Simulation summary

CrTa2NbC4 (R3m) was studied in HSE12s, where its DOS within ~0.4 eV of EF equals 0.216 states/eV per atom, its electron spin polarization in an energy window around EF equals -11.31 % and its largest on-site spin moment equals 2.655 μB.

Sc2GeTe (R-3m, #166) was studied in HSE06 hybrid DFT, where its DOS within ~0.4 eV of EF equals 0.117 states/eV per atom.

Within HLE17, Hf4Co7Ge6 (Im-3m, #229) is found to have a DOS within ~0.4 eV of EF of 0.604 states/eV per atom.

Substitutional copper on the iron site (next to 8 Fe) in Fe3Ge (Fm-3m, #225) (16.7% Cu) was studied in TASK, where its DOS within ~0.4 eV of EF equals 0.652 states/eV per atom, its electron spin polarization in an energy window around EF equals -56.81 %, its total spin magnetic moment of the cell equals 12.74 μB and its largest on-site spin moment equals 2.750 μB.